Within PBEsol on r2SCAN geometries, the twin lamella with a thickness of 3d (d = interplanar spacing) on (111) in cubic Ru [Fm-3m, No. 225] (upper and lower faces combined) (remark: not checked against measurements) is found to have a fault energy per unit area of -518 mJ/m².
An O atom (bonded to 2 In and 2 Zn; 3.25 Å from the defect) at interstitial H (charge +1; as a hydroxyl; nearest metals Zn at 2.5 Å, In at 2.6 Å, Zn at 2.6 Å, In at 2.8 Å and In at 3.0 Å) in amorphous InGaZnO4 of low density (4.75 g/cm³) was studied in r²SCAN (remark: such values missed their lab check; a learned potential made the glass), where its ¹⁷O quadrupolar coupling constant C_Q equals 3.06 MHz and its electric field gradient asymmetry parameter equals 0.64.
Within HISS, near-interfacial H_i defect in an a-HfO2/a-InGaZn4O7 stack (depth of 0.5 Å in amorphous InGaZn4O7 from interface 2, 1 O neighbor(s) in charge state +1, 2 Zn neighbor(s) in charge state -1, E_F = E_VBM of a-InGaZn4O7, referenced to molecular H2) (remark: one site in one model; not checked against measurements) is found to have a defect formation energy E_f for q = +1 of -4.05 eV.
Within r2SCAN+rVV10, the reaction SiMe2(C2H4CF3)(NMe2) → C7H15F3NSi* + H* (by C-H scission; SiMe2(C2H4CF3)(NMe2) = (dimethylamino)dimethyl(3,3,3-trifluoropropyl)silane) on clean Mo(110) (lateral cell area: 1.12 nm²) is found to have a d_TS(C–H) of the bond cleaved in the reaction of 1.48 Å, a lower bound on the imaginary frequency of the transition state of 1072 cm⁻¹ and a zero-point correction to the activation energy measured from the separated reactants of -0.18 eV.
Within ωB97X-D3(BJ), gaseous IrH(CH2CHCH2)(SiHCl2)(CO)2 is found to have an electric dipole moment of 5.45 D.
a freestanding anatase (I41/amd) TiO2 (112) slab with 6 cation layers (29 Å² surface cell, each side modified by 1 × (−3 O, +2 N)) was studied in r2SCAN+rVV10 (remark: not checked against measurements), where its surface energy per unit area (mean of both faces, relative to the crystal and free NH3 and H2O at 0 K) equals 3.97 J/m2, its ΔE per 3 O → 2 N substitution (vs. bare film, NH3 in, H2O out, negative if favorable) equals 5.075 eV, its magnitude of the vacuum-level step across the film equals 0.00 eV and its IP − IP_bare (each from the bulk valence band edge and averaged over both faces) equals -1.07 eV.
wurtzite GaN with 4.17% Mg and 4.17% Si on the cation sublattice (unstressed, disorder represented by a single Ga44Mg2Si2N48 quasirandom cell) was studied in GGA-PBEsol (remark: not checked against measurements), where its electromechanical coupling coefficient k_t² equals 1.6 %.
Within transition-state theory on rev-vdW-DF2//r2SCAN+rVV10, the reaction N-H* + MoO2Cl2 → N-MoO2Cl* + HCl at a full inhibitor layer of pivalic acid (bound by tBuCOOH + NH2* → C5H9O2* + NH3; 3.4 per nm²) on a-Si3N4 with an areal density of 4.3 per nm² for NH2 and 4.3 per nm² for NH (1.16 nm² supercell, gas pressure 10 Pa) (remark: not checked against measurements; from a constrained structure, not a true saddle; its edge-sharing tetrahedra may be unusually reactive; one patch of a glass that a learned potential made; the slab has a lower form; with estimated vibrations) is found to have a log10 of the forward rate constant from the adsorbed state (s⁻¹) at 400 °C of -13.9.